{"compound": "Ag₂Pt₃", "system": "(0001)-oriented slab, ~12 Å thick, outermost Pt replaced by Ru", "method": "PBEsol+DMFT", "max. long-lived d moment (PM state) [μB]": 0.815, "largest unscreened (instantaneous) d-shell local moment [μB]": 1.809, "quasi-particle mass in units of the bare band mass": 1.710}
{"compound": "monoclinic In₇P₆As", "space_group": "Cm", "system": "Sb-on-P substitution (site 6 of 6), doped with 5.56% antimony", "method": "HSE06", "lattice parameter a [Å]": 18.36, "lattice constant b [Å]": 4.216, "c lattice constant [Å]": 10.32, "average distance from the dopant site to its 4 nearest neighbors [Å]": 2.759, "volumetric strain based on volume per atom [%]": 1.450}
{"compound": "gallium phosphide", "system": "Se-on-Ga substitution, doped with 3.7% selenium", "method": "HSE06", "remark": "doubtful", "total spin moment ms of the cell [μB]": 1}
{"compound": "triclinic antimony phosphide", "space_group": "P1̄", "system": "2D slab, 4L", "method": "HSE06+D3(BJ)", "electronic density of states near the Fermi level (within about 0.2 eV) [states/eV per atom]": 0.122}
{"compound": "tetragonal ordered Cd₀.₂Zn₀.₈S₀.₈Se₀.₂", "space_group": "I4̄m2", "system": "Br-on-Se substitution, 1-in-5 replacement", "method": "PBEsol", "substitution energy [eV]": 1.21}
{"compound": "rhombohedral Al₃Pd₃PtGe", "space_group": "R3", "method": "r²SCAN", "lattice parameter a [Å]": 6.934, "c lattice constant [Å]": 8.412}
{"compound": "Li3Hg2In3Se6S2", "space_group": "P1", "method": "HSE06", "ΔEf [eV per atom]": -0.84}
{"compound": "monoclinic AlGa₂AsSe₃", "space_group": "Cm", "method": "PBEsol", "effective mass of electrons [m_0]": 0.10}
{"compound": "ScRhGaAl4", "space_group": "P4/mmm", "system": "neutral Ga interstitial, 28-atom cell, from the pure elements", "method": "MS-B86bl", "remark": "doubtful: it includes the strain energy of another functional's geometry", "formation energy E_f [eV]": 1.63}
{"compound": "monoclinic BiSc₅Te₄", "space_group": "C2/m", "method": "PBEsol", "electronic density of states near the Fermi level (within about 0.4 eV) [states/eV per atom]": 0.689}
{"compound": "Cs4CrTe4", "space_group": "I-42m", "system": "(110) surface, 15.9 Å film", "method": "PBEsol", "magnetic moment [μ_B/atom]": 0.22}
{"compound": "triclinic ordered In₀.₃₇₅Ga₀.₆₂₅As₀.₈₇₅Sb₀.₁₂₅", "space_group": "P1", "system": "Al-on-Ga substitution (site 2 of 5), 1-in-10 replacement", "method": "HSE06", "calculated largest spacing between adjacent energy levels near the Fermi level [eV]": 0.314, "calculated energy gap between occupied and unoccupied states [eV]": 0.314}
{"compound": "hexagonal AlCoGd₃S₇", "space_group": "P6₃", "system": "neutral antisite Co on the Gd sublattice, supercell size: 24 atoms", "method": "r²SCAN", "total spin moment ms of the cell [μB]": 37, "highest spin moment of any atom [μB]": 6.777}
{"compound": "tetragonal tungsten digermanide", "space_group": "I4/mmm", "method": "OFR2", "electronic density of states near the Fermi level (within about 0.4 eV) [states/eV per atom]": 0.257}
{"compound": "trigonal In₆Se₅S", "space_group": "P3m1", "system": "Cl-on-S substitution, 1-in-4 replacement", "method": "MS1", "remark": "doubtful: the moment doesn't fit the electron count, so bands are partly filled on this k-mesh", "total spin moment ms of the cell [μB]": 0.554, "highest spin moment of any atom [μB]": 0.049}
{"compound": "Zr2InN", "space_group": "P63/mmc", "system": "Cd substituting for In, 1 in 8", "method": "HSE06", "electronic density of states near the Fermi level (within about 0.4 eV) [states/eV per atom]": 0.328}
{"compound": "tetragonal Cu₂PtCo", "space_group": "I4/mmm", "system": "(100) slab, film thickness 5.5 Å", "method": "PBEsol", "electronic density of states near the Fermi level (within about 0.2 eV) [states/eV per atom]": 1.278, "spin polarization near EF [%]": -73.32, "highest spin moment of any atom [μB]": 1.828}
{"compound": "rhombohedral Ga₂ZnAg₄Ca", "space_group": "R3̄m", "system": "(101̄0) slab, film thickness 6.4 Å", "method": "HISS", "work function [eV]": 3.66}
{"compound": "orthorhombic AuTi₃N", "space_group": "Cmcm", "system": "C-on-N substitution, 1-in-6 replacement", "method": "r²SCAN", "substitution energy [eV]": 1.89}
{"compound": "tetragonal Ir₄Ti₄Zr₅", "space_group": "I4/m", "system": "(101) slab, film thickness 7.9 Å", "method": "PBEsol", "electronic density of states near the Fermi level (within about 0.2 eV) [states/eV per atom]": 1.152}
{"compound": "hexagonal Hf₂As", "space_group": "P6̄2m", "system": "(101̄0) slab, film thickness 6.2 Å", "method": "r²SCAN", "surface energy σ [J/m^2]": 1.54}
{"compound": "orthorhombic CuPtFe", "space_group": "Imm2", "system": "(010) slab, film thickness 9.1 Å", "method": "EAM (force field)", "surface energy σ [J/m^2]": 2.32}
{"compound": "cubic Zn₃BaP₃", "space_group": "Pm3̄n", "system": "Cd-on-Zn substitution, 1-in-12 replacement", "method": "BEEF-vdW", "electronic density of states near the Fermi level (within about 0.4 eV) [states/eV per atom]": 0.190}
{"compound": "trigonal V₅Ba₅O₁₄", "space_group": "P3̄m1", "system": "Ta-on-vanadium substitution (site 2 of 3), 1-in-5 replacement", "method": "HSE06", "total spin moment ms of the cell [μB]": 5, "highest spin moment of any atom [μB]": 2.044}